Calculated properties

SbI3Br2Cl6 [P-1], at 4.5 GPa
functional: DD-RSH-CAM
computed Eg^dir: 2.366 eV

Mg2HgZn2Te5 [R3m], +6.75% shear strain between [0001] and [11-20]
functional: DD-r2SCANH
computed Eg^dir: 1.708 eV

Ti2N2O [I4/mmm], on the lattice of Zr2N2O
functional: HSE06
computed Eg^dir: 2.151 eV

B4CO4 [I-4]
functional: HSE06
computed Eg^dir: 7.359 eV